Computed values

hydroxylated α-cristobalite SiO2(101) with 4.9 single silanols per nm², reaction O-Hf(C5H5)(NMe2)2* + N2H4 → O-Hf(C5H5)(NMe2)(NHNH2)* + HNMe2 (co-reactant's ligand exchange; following O-H* + HfCp(NMe2)3 → O-Hf(C5H5)(NMe2)2* + HNMe2; the grafted Hf is bonded to one O of the surface), 1.63 nm² supercell by RPBE//r²SCAN+rVV10 (remark: r2SCAN+rVV10 missed its lab check on barriers; a lower path may exist) -> activation barrier from the adsorbed state 1.55 eV, energy of the transition state above the separated reactants 1.23 eV, backward barrier from the adsorbed products 0.92 eV
a-Si:H with C_H = 10 at.% (simulation cell: H12Si108), reaction Si-H + NH3 → Si-NH2 + H2 of one molecule with one Si-H bond, at a 1.5 Å bond chosen as representative, where the Si under attack has one H neighbor at 1.50 Å and three Si at 2.30, 2.32 and 2.32 Å, and the leaving H is bound to 1 Si by r²SCAN+rVV10 (remark: barely checked against measurements; a learned potential made the glass; other bonds change too; probably about 0.2 eV too low, to judge by coupled cluster on molecules; the highest of 2 saddles; includes the molecule's move from another atom, where it may react more easily) -> activation barrier ΔE‡ referenced to the molecule's most stable precursor state at the bond 1.54 eV
silicon (100)-(2×1) surface, dimer dangling bonds each saturated by one H, reaction Si-H* + VO(OiPr)3 → Si-VO(OiPr)2* + iPrOH (ligand exchange on a hydrogen-ended surface), 1.18 nm² supercell by rev-vdW-DF2//r²SCAN+rVV10 (remark: not checked against measurements; crowded by its periodic images) -> activation barrier from the adsorbed state 1.49 eV, energy of the transition state above the separated reactants 0.80 eV, backward barrier from the adsorbed products 0.44 eV, overall reaction barrier, maximum energy rise from any state to a subsequent state, including product desorption 1.49 eV
fluorinated β-Ga2O3(010), with 11.6 F per nm², ligand transfer F* + BCl3 → Cl* + BFCl2, which hands Cl to a top Ga atom (originally bonded to 3 F and 2 O), 1.37 nm² cell by RPBE//r²SCAN+rVV10 (remark: r2SCAN+rVV10 missed its lab check on barriers; no saddle was found; the ligand ends on another atom; the surface is metastable, as it has a lower form) -> intrinsic activation energy (relative to the adsorbed reactant) -0.55 eV